Within DFT (r2SCAN), AgTaTeO6 in Imma is found to have a net spin moment of 0.0 μ_B/atom. Within DFT (r2SCAN), Be2SiO4 in I-42d is found to have a net spin moment of 0.0 μ_B/atom. Within DFT (r2SCAN), PbThTeO6 in P2_12_12_1 is found to have a net spin moment of 0.0 μ_B/atom. K4Pr2Se3S4 in P2 was studied in r2SCAN+rVV10 (remark: 4f moments left out), where its net spin moment equals 0.0 μ_B/atom. Within DFT (r2SCAN), Ca2Sc3N4 in R-3m is found to have a net spin moment of 0.0 μ_B/atom. Within DFT (r2SCAN), Ba8Hf7TiO24 in Pm-3m is found to have a net spin moment of 0.0 μ_B/atom. Within DFT (r2SCAN), TlAlO3 in P6_3/mmc is found to have a net spin moment of 0.0 μ_B/atom. Within DFT (r2SCAN), Ni14O15 in I4/m is found to have a net spin moment of 0.0 μ_B/atom.